DFT results

| crystal | system | functional | remark | switching barrier from the polar form [meV per 5-atom cell] | energy barrier for back-switching from the reversed polarization [meV per 5-atom cell] |
|---|---|---|---|---|---|
| GaInSeTe2 monolayer (α-In2Se3 type, Te-Ga-Se-In-Te bottom to top) | whole-cell coherent switching with frozen lattice, polar form: 4-fold metal down | LDA | not checked against measurements; the gap closes away from the polar form, so it's sensitive to the k-mesh | 450.84 | 1.24 |